DFT results

surface-hydroxylated (0001) α-Al$_2$O$_3$ (areal density of bridging OH = 15.3 nm⁻²), Al atom (in C3H8AlO2; bonded to 2 O, and to 3 O of the surface) of the adsorbed product of the step O-AlMe(OiPr)* + H2O → O-Al(OH)(OiPr)* + CH4 (earlier: AlMe2(OiPr) monomer binds at O-H and loses Me as CH4), coverage 0.73 per nm² | PBEsol ΔSCF on r²SCAN+rVV10 geometries (remark: its lab check passed, but had no case like this; the product may have lower forms) | E$_B$(Al 2p3/2) − E$_B$(substrate Al 2p3/2) 0.26 eV